Formula & Case & Functional & Remark & log10 of the net turnover frequency in s⁻¹ at 150 °C, neglecting competing reactions & log10 of the net turnover frequency in s⁻¹ at 250 °C, neglecting competing reactions & log10 of the net turnover frequency in s⁻¹ at 350 °C, neglecting competing reactions \\
\hline
amorphous SiO2 with 4.1 OH per 100 Å² of surface & reaction [C2H3O2]* + Hf(NEtMe)4 → NEtMe* + [C2H3O2]Hf(NEtMe)3 (Hf(NEtMe)4 = tetrakis(ethylmethylamido)hafnium) at a full inhibitor layer of acetic acid (bound by AcOH + OH* → C2H3O2* + H2O; 3.4 per nm²), less one molecule per cell,, cell footprint 1.45 nm², gas pressure set to 10 Pa & transition-state theory on ωB97M-V//r2SCAN+rVV10 & not checked against measurements; from a constrained structure, not a true saddle; one patch of a glass that a learned potential made; the slab has a lower form; with estimated vibrations & -2.3 & -3.4 & -4.1 \\